Simulation summary

[DFT-r2SCAN] Ag2CdSeSiTe3 (space group Cm, No. 8): lowest optical phonon at the zone centre (negative if imaginary) = 27.73 cm⁻¹
[PET-OMat-S (machine-learned potential)] B2LuO6Sc (space group R-3, No. 148), +1% [0001] uniaxial strain, lateral dimensions fixed: lowest optical phonon at the zone centre (negative if imaginary) = 135.8 cm⁻¹
[DFT-HSE06] Be2HgS4Zn (space group P-42m, No. 111): lowest optical phonon at the zone centre (negative if imaginary) = 68.80 cm⁻¹
[DFT-r2SCAN] CsAuF6 (cesium hexafluoroaurate) (space group R-3, No. 148): lowest optical phonon at the zone centre (negative if imaginary) = 64.55 cm⁻¹, mean electronic relative permittivity = 2.435, long-wavelength refractive index (mean over directions) = 1.560, birefringence (extraordinary less ordinary index) = 0.015
[DFT (LDA)] Hg2SeTe3Zn2 (space group P3m1, No. 156): lowest optical phonon at the zone centre (negative if imaginary) = 20.86 cm⁻¹
[DFT-PBEsol] As3B2Ga4Sb3 (space group P3m1, No. 156), ε_biax = +0.5% in the (0001) plane: lowest optical phonon at the zone centre (negative if imaginary) = 31.19 cm⁻¹
[PET-MAD-S 1.6 (machine-learned potential)] Ni3Sn (space group I4/mmm, No. 139), ε_biax = -3% in the (110) plane: lowest optical phonon at the zone centre (negative if imaginary) = 163.8 cm⁻¹
[DFT-PBEsol] MnSn4 (space group Im-3m, No. 229): lowest optical phonon at the zone centre (negative if imaginary) = -27.28 cm⁻¹